MgZr3P4 (magnesium zirconium phosphide) (Pm-3m)
functional: linear response in r²SCAN
electron-phonon coupling λ in r2SCAN: 0.50

NdZn3Pb (I4mm)
functional: linear response in r²SCAN
electron-phonon coupling λ in r2SCAN: 0.39

Pd3Bi5Te (palladium bismuth telluride) (P3m1)
functional: linear response in r²SCAN
electron-phonon coupling λ in r2SCAN: 0.46

intermetallic RaAg (Cmcm)
functional: linear response in r²SCAN
electron-phonon coupling λ in r2SCAN: 0.29